DFT results

An O atom (bonded to 2 In and 1 Zn; 3.22 Å from the defect) at interstitial H (charge -1; as H on metal; nearest metals In at 1.9 Å, In at 1.9 Å, Ga at 2.8 Å, Ga at 2.9 Å and In at 3.2 Å) in amorphous In-Ga-Zn oxide (In:Ga:Zn = 4:2:3) was studied in HSE06 on r2SCAN geometries (remark: such values missed their lab check; a learned potential made the glass; usually not the lowest form at this charge), where its quadrupole coupling C_Q of ¹⁷O equals 3.79 MHz.
Within r2SCAN on r2SCAN+rVV10 geometries, a surface Rh atom (bonded to 9 Rh, and to O of the adsorbate; 0.1 Å above the adsorbate-free surface's top heavy atom) beside intact adsorbed SiMe3(OMe) on bare (111)-oriented rhodium surface (at a coverage of 1.01/nm²) is found to have a Bader charge of Rh (ground state) of 0.09 e and a Bader charge of Rh (with the core hole, counting its charge) of -0.03 e.